Simulation summary

## Li6NBr3 in C2/m
GW (G₀W₀@PBE) results
theoretical electronic band gap: 3.84 eV

## GeSi3 in R3
HSE06@PBE results
theoretical electronic band gap: 0.95 eV

## Pt6HfSi2 in P-6, 9 GPa
revPBE results
theoretical electronic band gap: 0.00 eV

## Co7Ni in Pmm2, biaxial ε∥ = -0.75%, (001) plane
r²SCAN results
theoretical electronic band gap: 0.00 eV